SevenNet-0 (machine-learned potential) run on LiHS (Pmc21) finished: E − E(Pcca) = -0.320 meV atom⁻¹